{"formula": "Ti(CH2)(CH3) adsorbed on C49 TiSi2(021) with Si termination (a < c < b setting)", "xc": "rev-vdW-DF2", "minimum bond length from adsorbed-species titanium to surface silicon [Å]": 2.44, "shortest bond from adsorbate Ti to surface Ti [Å]": 3.09, "minimum bond length from adsorbed-species carbon to surface silicon [Å]": 1.88, "minimum bond length from adsorbed-species carbon to surface titanium [Å]": 2.40, "length of the longest Ti-C bond within the adsorbed species [Å]": 2.13, "length of the longest C-H bond within the adsorbed species [Å]": 1.16}